Calculated properties

[r2SCAN on r2SCAN+rVV10 geometries] clean Ta(110), surface Ta atom (bonded to 2 H and 10 Ta, and to Si of the adsorbate; 0.2 Å above the adsorbate-free surface's top heavy atom) beside the adsorbed product of the step SiH4 → SiH3* + H*, coverage 0.81 × 10¹⁴ cm⁻² (remark: the product may have lower forms): Bader charge on Ta in the ground state = 0.48 e, Ta Bader charge (core-hole state, incl. hole charge) = -0.28 e
[r2SCAN on r2SCAN+rVV10 geometries] β-Si₃N₄ (0001) surface without adsorbates, Ta atom (bonded to 5 N, and to N of the surface) of intact adsorbed Ta(NMe2)5, coverage 0.67 × 10¹⁴ cm⁻² (remark: the surface is metastable, as it has a lower form; at best metastable, as a reacted form is lower; less sure, as electrons probably drifted into a level that the hole pulls down): Ta Bader charge (core-hole state, incl. hole charge) = 2.24 e, Bader electrons gained by the adsorbate upon core-hole creation (overestimates the charge transfer) = 0.38
[r2SCAN meta-GGA] Nb₂N (diniobium nitride) [P3̄1m], Ta diffusing interstitially: Bader charge of Ta in the lowest-energy configuration = 0.97 e, Ta magnetic moment in the lowest-energy configuration = 0 μ_B, ΔV_rel (ground state) = 19.6 Å^3, d_min(Ta-N) in the lowest-energy configuration = 2.13 Å
[r2SCAN on r2SCAN+rVV10 geometries] non-crystalline Ta₂O₅ carrying 4.7 OH per nm² of surface, surface Ta atom (bonded to 6 O; 3.8 Å below the adsorbate-free surface's top heavy atom) beside intact adsorbed MoO2Cl2, coverage 0.79 × 10¹⁴ cm⁻² (remark: one small patch, and a learned potential made the glass; the surface is metastable, as it has a lower form): Bader charge on Ta in the ground state = 2.93 e, Ta Bader charge (core-hole state, incl. hole charge) = 2.81 e
[r2SCAN meta-GGA] RhAl (rhodium aluminide) [Pm3̄m], Ta-for-Al substitution: Bader charge on Ta = 1.52 e, local magnetic moment on Ta = 0 μ_B, trace of the relaxation volume tensor = 7.6 Å^3, d_min(Ta-Rh) = 2.61 Å, d_min(Ta-Al) = 3.01 Å